Task: estimate the r²SCAN result for GaLa6Sn [P4/mmm].
Answer: V/N 31.2 Å³/atom

Q: What does r2SCAN+U+rVV10 shifted to the HSE06 gap give for CrF5 (chromium pentafluoride) [C2/c]?
A: The calculated offset of the absorption onset above the band gap is 0.16 eV, the energy at which direct absorption first reaches 10 per micrometre is 2.66 eV, the direct absorption coefficient at 589 nm is 0.00 per μm and the photovoltaic efficiency limit of a 0.5 μm film from direct optical transitions is 8.6 %.